DFT results

crystal  space group  system  theory  remark  substitution energy [eV]
FePd6In  P4/mmm  Ru_Fe defect, 1 in every 4 substituted  r2SCAN  -  1.02
Sc4AgCu2Ga  R-3m  Pd_Ag defect, 1 in every 4 substituted  PBEsol  -  -1.29
CdInSbS  R3m  Cu substituting for Cd, 1 in 7  PBEsol  doubtful  0.90
Zr2Ta2MoC5  Imm2  Ge_C defect (site 2 of 5), 1 in every 15 substituted  PBEsol  doubtful: it relaxed to a cell whose proportions differ from the given one's by over 8%  2.19
Nb2WReSe8  Pmm2  In substituting for Re, 1 in 4  rVV10  -  0.14
A15 Nb3Au  -  W_Nb defect, 1 in every 24 substituted  AM05  doubtful: it includes the strain energy of another functional's geometry  0.69
LaZnSbS  R-3m  Te_Sb defect, 1 in every 8 substituted  r2SCAN-L  doubtful: it includes the strain energy of another functional's geometry  -0.35
Ba5Ag3  Fmmm  Cu_Ag defect (10-fold site), 1 in every 12 substituted  HSE06  -  0.70
Al2Te2ClI  Cm  Si substituting for Al (next to 1 Cl), 1 in 12  r2SCAN+D3(BJ)  doubtful  2.44
BaLaTe2  R-3m  Se_Te defect, 1 in every 14 substituted  vdW-DF  -  -0.64
MgCdS2  P-4m2  Zn substituting for Mg, 1 in 8  OFR2  doubtful: it includes the strain energy of another functional's geometry  1.29
Ca4GeP  P4/mmm  Cd_Ca defect, 1 in every 16 substituted  PET-OMAD-S (machine-learned potential)  -  0.89
LuScS2Br2  -  I_Br defect (next to 2 Lu) in a sheet, 1 in every 12 substituted  HSE06  -  0.61
lanthanum cuprate (La2CuO4)  Cmce  Fe_Cu defect, 1 in every 4 substituted  HSE06  doubtful: it includes the strain energy of another functional's geometry  -3.75
NaCl-type magnesium selenide  -  C_Se defect, 1 in every 27 substituted  r2SCAN  -  6.78
Ga2Se2Te  I41md  Cl substituting for Se, 1 in 12  PET-MAD-S 1.6 (machine-learned potential)  -  0.14
CuAl2-type Ta2Ni  I4/mcm  As substituting for Ni, 1 in 8  PBEsol  -  -0.96
Rh5Ge7  I4mm  Si_Ge defect (site 1 of 3), 1 in every 21 substituted  PBEsol  -  -0.23
Zr6C5O  C2/m  N_C defect (site 1 of 3), 1 in every 20 substituted  r2SCAN  -  -1.84
Fe3Pt2Ni7  P4/mmm  Co_Ni defect (next to 4 Fe and 8 Ni), 1 in every 28 substituted  r2SCAN  -  0.10
gold (Au)  -  Ge_Au defect, 1 in every 27 substituted  r2SCAN  doubtful  0.45
Cu3BiS4  Pmn21  Sb substituting for Bi, 1 in 4  PBEsol  -  -0.04
Pd20Te7  R-3  S_Te defect (12-fold site), 1 in every 14 substituted  SCAN+rVV10  doubtful: it includes the strain energy of another functional's geometry  1.26
monoclinic yttrium oxide  -  Pb_Y defect (site 2 of 3), 1 in every 12 substituted  HSE06  -  8.07